Computed values

| Formula | Symmetry | Case | Functional | low-frequency dielectric constant |
|---|---|---|---|---|
| NaAlS₂ | C2/c | - | DFT-PBEsol | 8.3 |
| NaLiIn2Te4 | I-4 | +3% shear strain between [001] and [100] | DFT (r2SCAN) | 8.8 |
| barium zinc oxysulfide | P6₃mc | - | DFT (r2SCAN) | 11.7 |
| K3AgC4N4 | R3c | - | DFT-PBEsol | 5.8 |